DFT-PBEsol gives Pd2TeSe2S (P21) a lowest Γ-point phonon frequency excluding acoustic modes (imaginary reported as negative) of 35.31 cm^-1.
MACE-MPA-0 (machine-learned potential) gives NbNi2 (Cmcm) a lowest Γ-point phonon frequency excluding acoustic modes (imaginary reported as negative) of 66.62 cm^-1.
PET-OMAD-S (machine-learned potential) gives Pt2PdIn4 (R-3m) a lowest Γ-point phonon frequency excluding acoustic modes (imaginary reported as negative) of 61.97 cm^-1.
DFT-PBEsol gives NbPdGa (I4mm) a lowest Γ-point phonon frequency excluding acoustic modes (imaginary reported as negative) of 139.1 cm^-1.
PET-OMat-S (machine-learned potential) predicts that Mg2Cd3S4Se (Imm2) has a lowest Γ-point phonon frequency excluding acoustic modes (imaginary reported as negative) of 40.07 cm^-1.
PET-MAD-S 1.6 (machine-learned potential) gives Sr2MgSn (Fm-3m) a lowest Γ-point phonon frequency excluding acoustic modes (imaginary reported as negative) of 76.81 cm^-1.
DFT-PBEsol gives RhPtCu4 (P4/mmm) a lowest Γ-point phonon frequency excluding acoustic modes (imaginary reported as negative) of 81.54 cm^-1.
DFT-PBEsol predicts that SrHfPt (P4/nmm) has a lowest Γ-point phonon frequency excluding acoustic modes (imaginary reported as negative) of 65.39 cm^-1.
DFT-PBEsol gives Sr2Pd (I4/mcm) a lowest Γ-point phonon frequency excluding acoustic modes (imaginary reported as negative) of -34.01 cm^-1.
DFT-PBEsol predicts that RuPdO4 (Cmmm) has a lowest Γ-point phonon frequency excluding acoustic modes (imaginary reported as negative) of -96.09 cm^-1.
MACE-MPA-0 (machine-learned potential) gives ZrTiCu (P4/nmm) a lowest Γ-point phonon frequency excluding acoustic modes (imaginary reported as negative) of 81.41 cm^-1.
MACE-MPA-0 (machine-learned potential) gives Zr4N5 (I4/m) a lowest Γ-point phonon frequency excluding acoustic modes (imaginary reported as negative) of 99.65 cm^-1.
MACE-MPA-0 (machine-learned potential) predicts that LaBiO4 (C2/c) has a lowest Γ-point phonon frequency excluding acoustic modes (imaginary reported as negative) of 88.05 cm^-1.
DFT-PBEsol gives ordered Mg0.2Hg0.8Se (I-4m2) a lowest Γ-point phonon frequency excluding acoustic modes (imaginary reported as negative) of 19.54 cm^-1.
MACE-MPA-0+D3(BJ) (machine-learned potential) predicts that B2CS (I-42d) has a lowest Γ-point phonon frequency excluding acoustic modes (imaginary reported as negative) of 316.2 cm^-1.
DFT-PBEsol predicts that Hg3S2Se (P3m1) has a lowest Γ-point phonon frequency excluding acoustic modes (imaginary reported as negative) of 20.52 cm^-1.
MACE-MPA-0 (machine-learned potential) predicts that Pd7Au5 (C2/m) has a lowest Γ-point phonon frequency excluding acoustic modes (imaginary reported as negative) of 44.59 cm^-1.
DFT-PBEsol predicts that CaCuZnAl (R3m) has a lowest Γ-point phonon frequency excluding acoustic modes (imaginary reported as negative) of 118.0 cm^-1.
DFT-PBEsol predicts that HfPd5Cu2 (I4/mmm) has a lowest Γ-point phonon frequency excluding acoustic modes (imaginary reported as negative) of 109.1 cm^-1.
EAM (force field) gives Fe7Co (Fmmm) a lowest Γ-point phonon frequency excluding acoustic modes (imaginary reported as negative) of 101.2 cm^-1.
PET-OMAD-S (machine-learned potential) predicts that ordered InAs0.2Sb0.8 (R-3m) has a lowest Γ-point phonon frequency excluding acoustic modes (imaginary reported as negative) of 36.74 cm^-1.
MACE-MPA-0 (machine-learned potential) gives V2WMo2 (R-3m) a lowest Γ-point phonon frequency excluding acoustic modes (imaginary reported as negative) of 171.2 cm^-1.
DFT-PBEsol gives ordered Sr0.2Ca0.8O (C2/m) a lowest Γ-point phonon frequency excluding acoustic modes (imaginary reported as negative) of 130.3 cm^-1.
DFT-PBEsol predicts that YNi2CuGa4 (R-3m) has a lowest Γ-point phonon frequency excluding acoustic modes (imaginary reported as negative) of 81.80 cm^-1.
SevenNet-0 (machine-learned potential) predicts that nickel diantimonide (NiSb2) (Pa-3) has a lowest Γ-point phonon frequency excluding acoustic modes (imaginary reported as negative) of 47.52 cm^-1.
N12 gives GaAl2AsSb2 (Cm) a lowest Γ-point phonon frequency excluding acoustic modes (imaginary reported as negative) of 63.28 cm^-1.
DFT-PBEsol gives Ca3Co4Ga2 (C2/m) a lowest Γ-point phonon frequency excluding acoustic modes (imaginary reported as negative) of 75.17 cm^-1.
DFT-PBEsol predicts that Ag2Cu3Al8 (Cmmm) has a lowest Γ-point phonon frequency excluding acoustic modes (imaginary reported as negative) of 50.32 cm^-1.
PET-MAD-S 1.6 (machine-learned potential) predicts that ScAlGe (P4/nmm) has a lowest Γ-point phonon frequency excluding acoustic modes (imaginary reported as negative) of 82.87 cm^-1.
MACE-MPA-0 (machine-learned potential) predicts that BaNiSi (P4/nmm) has a lowest Γ-point phonon frequency excluding acoustic modes (imaginary reported as negative) of 31.06 cm^-1.
DFT-PBEsol predicts that Au8Ga3Sn2 (C2/m) has a lowest Γ-point phonon frequency excluding acoustic modes (imaginary reported as negative) of 31.57 cm^-1.
SevenNet-l3i5 (machine-learned potential) gives Au2Ag3Zn6 (C2/m) a lowest Γ-point phonon frequency excluding acoustic modes (imaginary reported as negative) of 22.33 cm^-1.